Crystal; System; Functional; Remark; Result
Si(100)-(2×1), with one H on each dimer atom; "etch step H2O2(g) → H2O (near the surface, with no covalent bond to it) + O (on the site's own Si and its neighbour Si), with the surface's Si-Si (the named bond) parted (the first reaction of H2O2 near the Si-Si dimer bond of (*Ge)(*Si)(*SiH)SiH; Ge in place of one of the site's Si neighbours), 1.18 nm² cell"; transition-state theory on RPBE//r2SCAN+rVV10; "r2SCAN+rVV10 missed its lab check on barriers; another bond may react more easily"; "log10 of the pseudo-first-order rate constant in s⁻¹ per free site, from the gas at 1 Torr and 25 °C -11.7; log10 of the pseudo-first-order rate constant in s⁻¹ per free site, from the gas at 1 Torr and 250 °C -5.6; log10 of the pseudo-first-order rate constant in s⁻¹ per free site, from the gas at 1 Torr and 600 °C -2.1"
silanol-terminated SiO₂(101) in the α-cristobalite structure, αOH = 4.9 OH/nm² (single silanols only); "reaction Hf-O-H* + SiCl4 → Hf-O-SiCl3* + HCl (next cycle's ligand exchange; following O-H* + HfCl4 → O-HfCl3* + HCl and then O-HfCl3* + H2O → O-HfCl2(OH)* + HCl and then O-HfCl2(OH)* + H2O → O-HfCl(OH)2* + HCl and then O-HfCl(OH)2* + H2O → O-Hf(OH)3* + HCl; the grafted Hf is bonded to one O and one OH of the surface), 1.63 nm² slab cell"; transition-state theory on rev-vdW-DF2//r2SCAN+rVV10; r2SCAN+rVV10 missed its lab check on barriers; "lg(r/s⁻¹) per free surface site, gas → TS, 1 Torr, 100 °C 1.2; lg(r/s⁻¹) per free surface site, gas → TS, 1 Torr, 200 °C 1.1; lg(r/s⁻¹) per free surface site, gas → TS, 1 Torr, 300 °C 1.1; lg(r/s⁻¹) per free surface site, gas → TS, 1 Torr, 400 °C 1.1; log10 of the rate coefficient in s⁻¹ for the barrier crossing out of an intermediate at 100 °C 1.4; log10 of the rate coefficient in s⁻¹ for the barrier crossing out of an intermediate at 200 °C 3.7"
Si₀.₅Ge₀.₅(100)-(2×1) with one Cl per dimer atom; "etch step (*Ge)(*Si)SiCl2 + HCl(g) → (*Ge)SiCl3 + *SiH (HCl breaking the Si-Si back bond; once the site has reacted with 1 Cl2), lateral cell area of 1.22 nm²"; transition-state theory on rev-vdW-DF2//r2SCAN+rVV10; "r2SCAN+rVV10 missed its lab check on barriers; includes the strain of a crowded layer; one random arrangement of the alloy"; "log10 of the pseudo-first-order rate constant in s⁻¹ per free site, from the gas at 1 Torr and 25 °C -21.9; log10 of the pseudo-first-order rate constant in s⁻¹ per free site, from the gas at 1 Torr and 250 °C -11.5; log10 of the pseudo-first-order rate constant in s⁻¹ per free site, from the gas at 1 Torr and 600 °C -5.8; log10 k_ads→TS (s⁻¹) at 25 °C, adsorbed state as reactant -15.1"